First-principles data

With DFT (PBEsol), we obtain for a neutral Ti interstitial (Ti_{i}) in TiNbC in R3m (24-atom cell) a mean density of states in a window of roughly ±0.4 eV centred on EF of 0.623 states/eV per atom.
Calculations on the AlB3N4(11-20) surface in R3m (6.7 Å film) with r2SCAN+D4 (remark: doubtful: it includes the strain energy of another functional's geometry) yield a specific surface energy of 1.7 J m-2.
With r2SCAN+rVV10, we obtain for a neutral Pd-on-Ti antisite in ScTiPd6 in P4/mmm (32-atom cell, from the pure elements) (remark: doubtful) a ΔEf of 3.0 eV.
With DFT (r2SCAN), we obtain for kutnahorite (CaMnC2O6) a largest local magnetic moment (spin contribution) of 4.571 Bohr magnetons.